First-principles data

formula & functional & remark & result \\
\hline
isolated Mn atom adsorbed on the basal plane of single-layer 1T-PtSe2 & r2SCAN+rVV10 & the adatom is only metastable, as it can enter the surface; the adatom is metastable, as it's lower once it enters or rearranges the surface & shortest interatomic distance to Se at the equilibrium adsorption site (lowest in energy) 2.40 Å; elevation above the unadsorbed surface's outermost atom at the energetically lowest site 0.81 Å; Bader charge at the lowest-energy site 1.03 e; adatom local spin magnetic moment, magnitude, by Hirshfeld analysis at the energetically most favourable site 4.42 μB \\
single Al atom adsorbed on monolayer MoSe2 & r2SCAN+rVV10 & - & nearest-neighbor Se distance at the saddle point of the minimum-barrier hop 2.62 Å; adatom height at the transition state of the easiest hop, relative to the clean surface's outermost atom 1.94 Å; q_Bader(TS), lowest-barrier hop 0.86 e; abs(μ_spin) on the adatom (Hirshfeld, easiest-hop saddle) 0.06 μB \\
single Sb atom adsorbed on monolayer WSe2 & r2SCAN+rVV10 & - & shortest interatomic distance to Se at the equilibrium adsorption site (lowest in energy) 3.60 Å; elevation above the unadsorbed surface's outermost atom at the energetically lowest site 3.08 Å; Bader charge at the lowest-energy site 0.05 e; adatom local spin magnetic moment, magnitude, by Hirshfeld analysis at the energetically most favourable site 2.66 μB \\